Simulation summary

formula, space group, case, theory, surface energy [J m-2]
(112) D022 Al₃Hf surface, I4/mmm, "Al3Hf-terminated, with Al3Hf beneath", r2SCAN, 1.64
Gd2OSe2, Pnma, "(001) surface, ending in Se over Gd, Gd, O, Se and Se", r2SCAN, 0.63
(101) ZnSrAsF surface, P4/nmm, "As-terminated, with ZnF beneath", r2SCAN, 0.69
Y3Ru, Pnma, "(010) surface, ending in Y over YRu", r2SCAN, 1.06
(112̄0) SnCuEr₃S₇ surface, P6₃, "Er-terminated, with Er and 3 S beneath", r2SCAN, 0.78
Ca2GeO4, Pnma, "(100) surface, ending in Ca over 2 O", r2SCAN, 0.98
(001) Fe₂Sr₃O₈ surface, C2/m, "Sr-terminated, with 2 O beneath", r2SCAN, 0.66
Ti3Sn2O10, Cmm2, "(010) surface, ending in 5 O over Ti6Sn4O10", r2SCAN, 0.91
(101) DyB₂C₂ surface, P4/mbm, "terminated by half a plane of Dy, with BC beneath", r2SCAN, 1.96
(101̄0) Ga₂FeSc₆ surface, P6̄2m, "Sc-terminated, with Ga beneath", r2SCAN, 1.35
(101̄1) Ca₅Sb₃ surface, P6₃/mcm, "terminated by half a plane of Ca, with Sb beneath", r²SCAN+rVV10, 0.81
(111̄) ZnSe₂O₅ surface, C2/c, "O-terminated, with Se beneath", r2SCAN, 0.17
(001) Zr₂CuNaF₁₁ surface, P1̄, "terminated by half a plane of Na, with F beneath", r2SCAN, 0.43
Li2ZrF6, P-31m, "(10-10) surface, ending in LiF2 over ZrF2", r2SCAN, 0.36
ZrSb2, Pnnm, "(110) surface, ending in half a plane of Sb over Sb", r2SCAN, 0.89
(001) MnSrSb₂ surface, P4/nmm, "terminated by half a plane of Sb, with Sr beneath", r²SCAN+rVV10, 0.97